Simulation summary

[r²SCAN-D4//ωB97X-D3(BJ)] the gas-phase dissociative ionization e⁻ + NiMe2(cod) → NiMe(cod)⁺ + CH3 + 2 e⁻, cod: 1,5-cyclooctadiene (remark: not checked against measurements; a ground state's spin is unsure): thermodynamic energy threshold E_thr at 0 K = 8.16 eV
[ωB97M-V//ωB97X-D3(BJ)] electron attachment to an isolated PCl2(NiPr2) molecule with dissociation into neutral PCl2 and the NiPr2⁻ anion (remark: not checked against measurements): thermodynamic energy threshold E_thr at 0 K = 2.40 eV
[B2GP-PLYP-D3(BJ)//ωB97X-D3(BJ)] gas-phase ion-pair formation e⁻ + Mg(OiPr)2 → Mg(OiPr)⁻ + OiPr⁺ (rearranged) + e⁻ (remark: not checked against measurements): thermodynamic energy threshold E_thr at 0 K = 8.56 eV
[B2GP-PLYP-D3(BJ)//ωB97X-D3(BJ)] gas-phase dissociative electron attachment e⁻ + TiH(vinyl)3 → TiH(vinyl)2 + C2H3⁻ (remark: not checked against measurements): thermodynamic energy threshold E_thr at 0 K = 2.37 eV